Crystal, Space group, Case, Method, "avg. 1NN radial relaxation around the defect (+ outward, − inward) [Å]", Largest displacement of a host atom [Å]
In4TeSeS2, #156, "neutral vacancy on the In sublattice (site 1 of 4), 32-atom cell", PBE+D3(BJ), -0.734, 2.609
In5P2AsSb2, #8, "neutral vacancy on the P sublattice (site 2 of 2), 30-atom cell", r2SCAN, -0.215, 0.502
Cu6SeS5, #156, "neutral vacancy on the Cu sublattice (site 6 of 6), 36-atom cell", PBE, -0.017, 0.078
Ti3ZrSi3Ge, #6, "neutral vacancy on the Si sublattice (site 2 of 3), 32-atom cell", PBE, -0.017, 0.142